Computed values

- Sr₂RhZrO₆ (Fm-3m, cubic): DFT-r2SCAN local magnetic moment on Rh 0.50 μB, local magnetic moment on O 0.06 μB
- CoAuTe₂ (R-3m, rhombohedral): DFT-r2SCAN local magnetic moment on Co 0.10 μB
- C₁₅H₁₁CuN₁₁ (P-1, triclinic): r²SCAN+rVV10 local magnetic moment on Cu 0.62 μB
- B2 europium monotelluride: r²SCAN+rVV10 local magnetic moment on Eu 6.95 μB, local magnetic moment on Te -0.09 μB; vs experiment: EuTe (NaCl type, Fm-3m): ordered moment 6.94 μB (for Eu, extrapolated to 0 K)
- K₂CeUTe₄ (P2/m, monoclinic): r²SCAN+rVV10 local magnetic moment on Ce 1.05 μB, local magnetic moment on U 2.81 μB
- C20H16MnN6O10 (P-1): r²SCAN+rVV10 local magnetic moment on Mn 4.20 μB
- RuRh4Pt4 (I4/mmm): DFT-r2SCAN local magnetic moment on Ru 0.86 μB, local magnetic moment on Rh 0.23 μB, local magnetic moment on Pt 0.10 μB
- Tl₃Sc₂VS₆ (C2/m, monoclinic): DFT-r2SCAN local magnetic moment on V 1.77 μB